Calculated properties

GGA-PBEsol predicts that SrYKSe3 [Cmcm] (on the lattice of SrYAgSe3) has a theoretical min. direct gap of 1.217 eV.

mBEEF predicts that CaWO4 (calcium wolframate) [P2/c] has a theoretical min. direct gap of 3.997 eV.